Computed values

thermal ALD cycle Ru(tmm)(CO)3 / purge / H2 / purge for Ru on Ru(0001), doses: 10 Pa for 2 s then 100 Pa for 10 s, with 5 s purges, tmm: trimethylenemethane; a mean-field microkinetic model on r2SCAN+rVV10//rev-vdW-DF2 (worse than guessing on published processes) (remark: this model missed its lab check; the model has no sink for the precursor's carbon, so any that stays limits growth; self-limited growth); net GPC (Ru, 400 °C) 3.6 atoms/nm²